Compound	Space group	System	Functional	Theoretical VBM–CBM gap [eV]
(110)-oriented Al3 Nb1 Rh2 surface	P4/mmm	10.4 Å thick	HSEsol+SOC	0.0
(100)-oriented Cl2 Rb1 surface	I4/mmm	4.5 Å thick	DFT-LDA	2.7
(100)-oriented Ag1 Cu9 surface	C2/m	4.0 Å thick	HSE06 hybrid DFT	0.0
Ag2 Hg1 I2 S1	Cmc21	-	HSE06 hybrid DFT	2.3
Y4Sc3	I4/mmm	-	HSE06 hybrid DFT	0.0
HgInPSe	R3m	(11-20) surface, 6.3 Å film	r2SCAN meta-GGA	1.3
Ca2TeCl2	P-3m1	-	HSE06 hybrid DFT	3.6
(10-10)-oriented Ga1 Mg1 Sc1 surface	P63/mmc	12.3 Å thick	HSE12s	0.0
Cd1 H3 I3 S1	P1	-	rVV10	1.9
(010)-oriented Cd4 Hg1 Se1 Te4 surface	Cm	4.5 Å thick	HISS	2.8
(010)-oriented Hf2 Se3 surface	C2/c	11.1 Å thick	DFT-LDA	0.0
Rh5 Ru4	I4/mmm	-	DFT-LDA	0.0